Computed values

Task: estimate the DD-r2SCANH with spin-orbit coupling result for PdGeS3 (C2/m, #12).
Answer: calculated band-gap energy 3.17 eV

Q: What does r2SCAN+rVV10 give for Au3Rb3As2 (R-3m, #166)?
A: The calculated lowest direct bandgap is 1.53 eV.

Task: estimate the G0W0 with spin-orbit coupling result for Cs2O2 (Immm, #71).
Answer: calculated band-gap energy 3.95 eV

Q: What does HSE give for GaSr2KTe4 (I-42m, #121)?
A: The net magnetization is 0.00 μB/atom.

Q: What does r2SCAN+rVV10, from the optical spectrum give for BiAc4Sb3O4 (Pmm2, #25)?
A: The plasma frequency ωp of the free electrons is 4.90 eV.

Task: estimate the an optimally tuned hybrid (PBE-based) result for GaMgCa2N3 (Cm, #8).
Answer: tuned short-range Fock exchange fraction α 19.5 % and position variance ⟨r²⟩ − ⟨r⟩² of the tuning Wannier function 1.79 Å²

Task: estimate the r²SCAN result for Y2La3C (P6_3/mmc, #194).
Answer: ρ 5.54 g cm⁻³, crystal binding energy relative to isolated atoms 4.79 eV/atom and total DOS at the Fermi energy 0.87 per eV per atom

Q: What does r²SCAN give for KBe2BO3F2 (R32, #155)?
A: The net magnetization is 0.00 μB/atom.

Q: What does HSE give for SrTa4O11 (P6322)?
A: The calculated band-gap energy is 5.13 eV.

Q: What does r2SCAN+rVV10 give for GaAcO3 (Cm, #8)?
A: The calculated lowest direct bandgap is 3.11 eV.

Task: estimate the r²SCAN result for PbSi2O5 (C2, #5).
Answer: net magnetization 0.00 μB/atom

Task: estimate the r²SCAN result for Cs3ScGe3Cl12 (R3m).
Answer: optical permittivity ε_opt 3.47

Task: estimate the r2SCAN, of the electrons alone, at long wavelengths result for AlTlCs2F6 (Fm-3m, #225).
Answer: RI 1.580 and optical birefringence 0.000

Q: What does r2SCAN+D4 give for VNbHgO6 (C2/m, #12)?
A: The net magnetization is 0.00 μB/atom.

Q: What does r2SCAN+rVV10 give for KRbO (P-62m, #189)?
A: The net magnetization is 0.00 μB/atom.

Q: What does r2SCAN+rVV10 give for NaBa2NH2 (P-3m1)?
A: The ΔEf is -0.53 eV/atom.

Task: estimate the r²SCAN result for AlVB4 (Immm, #71).
Answer: net magnetization 0.00 μB/atom

Task: estimate the r2SCAN+rVV10 result for Ta2BS2 (R-3m, #166).
Answer: ρ 8.88 g cm⁻³, crystal binding energy relative to isolated atoms 6.90 eV/atom and total DOS at the Fermi energy 0.265 per eV per atom

Q: What does r²SCAN give for orthorhombic Sb2O3 (Pccn, #56)?
A: The net magnetization is 0.00 μB/atom.

Q: What does r2SCAN+rVV10 give for ErAgTe2 (P-42_1m, #113)?
A: The ρ is 7.68 g cm⁻³ and the energy above the convex hull of competing phases is 1 meV atom⁻¹.
Experiment gives it a density of 7.6 g/cm³ (tetragonal, AgGdTe2 type, single crystal, X-ray).

Q: What does r²SCAN give for HfTiH3 (Cmme) (remark: the magnetic order is undecided)?
A: The highest magnetic moment on any atom is 0.23 μ_B, the magnetisation μ0M is 0.11 T, the magnitude of the spin polarization at the Fermi level is 12 % and the energy gain of the FM state over the most stable alternative spin configuration is 4 meV per magnetic atom.

Q: What does PBEsol, harmonic give for PdSiSe (P2_13, #198)?
A: The lowest Γ-point optical phonon frequency (PBEsol, negative if imaginary) is 111 cm-1, the highest Γ-point phonon frequency without LO-TO splitting (PBEsol) is 344 cm-1, the PBEsol-calculated frequency of the lowest-lying cell-doubling phonon (negative for an unstable mode) is 73 cm-1, the largest imaginary phonon frequency from PBEsol (shown as negative, 0 if none) is 0 cm-1, the PBEsol highest phonon frequency ω_max is 365 cm-1 and the average phonon wavenumber in GGA-PBEsol is 217 cm-1.

Task: estimate the r²SCAN result for Ir2RbP2 (I4/mmm, #139).
Answer: ΔEf -0.75 eV/atom

Q: What does GGA-PBEsol give for Zr2RhN2 (I4/mmm, #139)?
A: The electrical resistivity of a square nanowire 8 nm wide at 300 K is 16.5 μΩ-cm.